At the PBEsol on HSE06 geometries level, an aluminum dopant on a tin site in rutile SnO$_{2}$ (P4$_{2}$/mnm, no. 136) (charge +1, spin 1, about C1 symmetry, nucleus: Sn with 6 O at 2.06 to 2.09 Å, 3.68 Å from the atom with the most spin) (remark: not a gapped ground state in this method; the isotropic part lacks core polarization) shows an isotropic ¹¹⁹Sn hyperfine coupling constant A$_{iso}$ of 26.6 MHz and a ¹¹⁹Sn dipolar hyperfine coupling T (A∥ = a$_{iso}$ + 2T) of -0.20 MHz.